Calculated properties

Compound  System  Theory  Remark  Result
alpha-quartz silicon dioxide  migration of the N$_{O}$–Va$_{O}$ pair, path: the lowest for long-range travel along one line, charge -1  DFT (PBEsol)  a rival form or path lies close; not checked against measurements  migration volume (positive if pressure raises the barrier) -11.6 Å³; slope of the migration barrier with tensile biaxial strain in the (001) plane 96 meV/%; slope of the migration barrier with tensile strain under uniaxial stress along [100] (minimum over orientations) -7 meV/%; slope of the migration barrier with tensile strain under uniaxial stress along [100] (maximum over orientations) 132 meV/%
hydroxylated monoclinic HfO2(-111), with 2.3 terminal OH and 2.3 bridging OH per nm²  surface Hf atom (bonded to 6 O, and to O of the adsorbate; 1.8 Å below the adsorbate-free surface's top heavy atom; one of 2 alike) beside reacted hexafluoroacetylacetone (enol) (split into C5HF6O2 (on Hf) and H (on O)), coverage 0.76 per nm²  r2SCAN+rVV10  other products may be lower  shortest bond length Hf-O 2.06 Å; longest bond length Hf-O 2.28 Å; bond length Hf-O (to the adsorbate) 2.20 Å
N_O in a-InGaZnO$_{4}$  O site, original bond lengths Ga–O 1.86 Å, In–O 2.17 Å, Zn–O 2.18 and 2.19 Å  hybrid DFT (HSE06)  a learned potential made the glass; not checked against measurements, and a related check on crystals missed; a single hole may be bound too weakly; one site in one model  effective correlation energy U -0.28 eV
the (33-68)[1-100] symmetric tilt grain boundary in hcp Ru  -  PBEsol + Landauer transport  the same calculation in r2SCAN missed its lab check  specific resistance 0.655 fΩ m²; mean electron reflection probability 53.0 %; Landauer conductance per area 0.8088 ×10¹⁵ S/m²
a-Al$_{2}$O$_{3}$ with an OH site density of 7.2 sites/nm²  reaction Hf(OtBu)4 → Hf(OtBu)3* + OtBu* (Hf(OtBu)4 = tetrakis(tert-butoxo)hafnium), cell footprint 2.22 nm², gas pressure set to 10 Pa  transition-state theory on ωB97M-V//r2SCAN+rVV10  r2SCAN+rVV10 missed its lab check on sticking probabilities; includes a surface proton's move; one patch of a glass that a learned potential made; the saddle may be that of another motion; the slab has a lower form; with estimated vibrations  log10 of the rate constant of the reaction from the adsorbed state in s⁻¹ (250 °C) 4.9
(NH$_{2}$ + H)/Si(100)-(2×1) (one pair per dimer, all NH$_{2}$ on one side of the row)  Mo atom (in Cl2MoO; bonded to O and 2 Cl, and to 2 N of the surface) of reacted MoO2Cl2 (split into Cl2MoO (on N) and O (on Si)), surface coverage 0.85 nm⁻²  r2SCAN on r2SCAN+rVV10 geometries  other products may be lower; less sure, as electrons probably drifted into a level that the hole pulls down  Bader charge of Mo (with the core hole, counting its charge) 1.78 e; adsorbate's gain of Bader electrons with the core hole (which overstates the charge transfer) 0.49
MoOCl$_{2}$(ads) → MoOCl(ads) + Cl(ads) on the Mo(110) surface  -  harmonic transition-state theory on rev-vdW-DF2  this method missed its lab check on barriers  log10 of the forward rate constant in s⁻¹ (200 °C) 11.1; log10 of the forward rate constant in s⁻¹ (300 °C) 11.4; log10 of the forward rate constant in s⁻¹ (400 °C) 11.5; log10 of the backward rate constant in s⁻¹ (300 °C, per site at unit coverages) 5.8